Task: estimate the DFT code (PBE) result for Rh/Ru(0001) (ε = +1.5%, T = 290 °C, p = 10000 Pa).
Answer: minimum site-exchange energy with the second layer 0.40 eV, ΔE‡(O + H) 1.25 eV, barrier to reaction between OH and H 0.83 eV and log10 of the cleaning time in s -2.51

Q: What does our DFT code (PBE) give for Pt/Ru(0001) (ε = −1.5%, T = 400 °C, p = 100 Pa)?
A: The minimum site-exchange energy with the second layer is 0.48 eV, the ΔE‡(O + H) is 0.65 eV, the barrier to reaction between OH and H is 0.25 eV and the log10 of the cleaning time in s is -5.43.

Q: What does VASP (RPBE) give for the ruthenium (0001) surface capped with Pt3Sn (10000 Pa, 170 °C)?
A: The minimum site-exchange energy with the second layer is 1.06 eV, the ΔE‡(O + H) is 0.68 eV, the barrier to reaction between OH and H is 0.75 eV and the log10 of the cleaning time in s is 1.18.

Q: What does VASP (RPBE) give for Pt–Pd–Pt(111)?
A: The minimum site-exchange energy with the second layer is 0.03 eV, the overpotential for oxygen electroreduction is 0.603 V, the hydrogen overpotential is 0.17 V and the dissolution potential is 1.19 V.

Q: What does our DFT code (PBE) give for Pt/Ir/Au(111) at +1% strain, 300 °C, 100 Pa?
A: The minimum site-exchange energy with the second layer is -0.02 eV, the ΔE‡(O + H) is 0.97 eV, the barrier to reaction between OH and H is 0.68 eV and the log10 of the cleaning time in s is -4.10.

Task: estimate the DFT code (PBE) result for Pt/Rh(111) at +1% strain, 25 °C, 10 Pa.
Answer: minimum site-exchange energy with the second layer 0.29 eV, ΔE‡(O + H) 0.80 eV, barrier to reaction between OH and H 0.21 eV and log10 of the cleaning time in s 0.54

Q: What does RPBE give for −1% strained Rh(111) at 100 Pa and 60 °C?
A: The minimum site-exchange energy with the second layer is 0.00 eV and the ΔE‡(O + H) is 1.18 eV.

Task: estimate the VASP (RPBE) result for Cu(111) at −1% strain, 165 °C, 100 Pa.
Answer: minimum site-exchange energy with the second layer 0.00 eV, ΔE‡(O + H) 1.04 eV, barrier to reaction between OH and H 0.84 eV and log10 of the cleaning time in s 1.23